Computed values

Crystal  Space group  Functional  Cell volume per atom [Å^3/atom]
ordered Sn0.25Si0.75  P-4m2  GFN1-xTB (tight binding)  24.1